Task: estimate the GW (G0W0@PBE) result for YLaNa$_{2}$O$_{4}$ [C2/m] (-3% uniaxial strain along [100]).
Answer: theoretical E$_{g}$ 5.71 eV

Task: estimate the DFT-PBE result for Fe$_{2}$LaP$_{2}$ [I4/mmm] (-0.8% biaxial strain in the (001) plane).
Answer: electronic DOS in a window of about ±0.2 eV centered on the Fermi energy 0.759 states/eV per atom, energy relative to the unstrained structure 1.614 meV/atom and avg. in-plane stress (+ = tension) -1.887 GPa

Task: estimate the DFT-PBEsol result for Au1 Cu1 Nb2 Sc2 [#8] ((001) biaxial strain, ε = +1.5%).
Answer: longest Au bond length in the first coordination shell 3.290 Å

Task: estimate the rev-vdW-DF2 result for SnGe$_{3}$Se$_{4}$ [Pm] (+1.5% uniaxial strain along [010]).
Answer: longest Ge bond length in the first coordination shell 2.646 Å and mean lateral strain ε$_{lat}$ -0.593 %

Task: estimate the DFT-PBEsol result for rhombohedral Bi [R-3m].
Answer: crystal density 10.08 g/cm^3, mean nearest-neighbor separation 3.079 Å, a-axis length 4.525 Å, c 11.65 Å and average Bi-site bond length (6 nearest neighbors) 3.264 Å
In experiments on Bi (R-3m), the density is 9.8 g/cm³ (rhombohedral, 298 K) and a = 4.546, c = 11.862 Å (trigonal).

Q: What does optB88-vdW give for TaN [I4$_{1}$md] (-1.5% biaxial strain in the (110) plane)?
A: The theoretical minimum vertical band gap is 0.838 eV.

Task: estimate the DFT-PBEsol result for WGeSi [I4mm] (-0.75% biaxial strain in the (001) plane).
Answer: electronic DOS in a window of about ±0.2 eV centered on the Fermi energy 0.161 states/eV per atom, mean carrier speed at the Fermi energy 5.012 10⁵ m/s, energy relative to the unstrained structure 2.398 meV/atom and avg. in-plane stress (+ = tension) -3.731 GPa

Task: estimate the PBE+D4 result for ice XI (H$_{2}$O) (remark: doubtful: it includes the strain energy of another functional's geometry).
Answer: energy relative to the C2221 phase -41.01 meV/atom

Q: What does DFT-PBEsol give for Mo$_{2}$TlScO$_{8}$ [P$\bar{3}$m1]?
A: The a-axis length is 5.809 Å, the c is 7.346 Å, the crystal density is 4.402 g/cm^3, the mean nearest-neighbor separation is 1.885 Å, the shortest Mo–neighbor distance in the first coordination shell is 1.726 Å and the longest Mo bond length in the first coordination shell is 1.783 Å.

Q: What does PET-OMat-S (machine-learned potential) give for AuGaNI [R3m] (remark: doubtful: it includes the strain energy of another functional's geometry)?
A: The formation energy is 0.19 eV atom⁻¹.

Q: What does DFT (LDA) give for Bi3SbSeTe5 [Cm]?
A: The theoretical minimum vertical band gap is 0.335 eV.

Task: estimate the DFT-r2SCAN result for Rb2PdC2 [P-3m1] (remark: doubtful).
Answer: direction-averaged hole mass m$_{h}$ (harmonic mean) 0.686 mₑ

Q: What does r2SCAN+D3(BJ) give for K$_{2}$Te [Fm$\bar{3}$m] (+2.25% shear strain between [001] and [110]) (remark: doubtful)?
A: The direction-averaged hole mass m$_{h}$ (harmonic mean) is 6.221 mₑ.

Task: estimate the DFT-PBE result for HgPbSe$_{2}$ [R$\bar{3}$m] (at 6 GPa).
Answer: theoretical E$_{g}$ 0.00 eV

Task: estimate the SevenNet-0+D3(BJ) (machine-learned potential) result for Ga$_{7}$InSe$_{7}$S [P3m1] (+1% uniaxial strain along [11-20]).
Answer: energy relative to the unstrained structure 0.541 meV/atom and uniaxial stress σ (positive in tension) 0.686 GPa

Q: What does GW (G0W0@PBE) give for 4H-SnSe$_{2}$?
A: The theoretical E$_{g}$ is 0.62 eV.
In the lab, SnSe2 (phase not stated) shows a band gap of 1.0 eV (single crystal, indirect, forbidden transitions, optical absorption).